First-principles data

* molybdomenite (lead(II) selenite), +0.5% uniaxial strain along [100]: rev-vdW-DF2 electron effective mass m* 0.49 m_0
* trigonal AsClMg2 (P3m1): DFT-PBEsol (remark: without LO-TO splitting) highest optical phonon frequency at Γ 332 cm^-1
* tetragonal Se4SnZr (P-4m2): PW91 (remark: doubtful: it includes the strain energy of another functional's geometry) heat of formation -0.6 eV per atom
* stannite-type Cu2GeTe4Zn, at 4 GPa: DFT-r2SCAN mean atomic volume 26 Å^3/atom